DFT results

Compound, Symmetry, Case, Method, Remark, Result
H6Cu3ZnO6Cl2, "P-3m1, No. 164", "iron-on-copper substitution (Fe_Cu), 1 in 6", HISS, doubtful, calculated largest energy gap near the Fermi level 2.879 eV
B1 potassium hydride, -, "rubidium replacing potassium, substituted fraction x = 1/16", PBE0@PBE, -, calculated largest energy gap near the Fermi level 5.128 eV; calculated energy gap between occupied and unoccupied states 5.128 eV
Sb2Se2Te, "R3m, No. 160", "lead-on-antimony substitution (Pb_Sb) (next to 6 Se), 1 in 14", HSE06+D3(BJ), -, calculated largest energy gap near the Fermi level 0.622 eV; calculated energy gap between occupied and unoccupied states 0.000 eV
Ga4P3Sb, P3m1, "neutral P vacancy (site 3 of 3), 32-atom cell", hybrid DFT (HSE06), -, calculated largest energy gap near the Fermi level 0.321 eV; calculated energy gap between occupied and unoccupied states 0.000 eV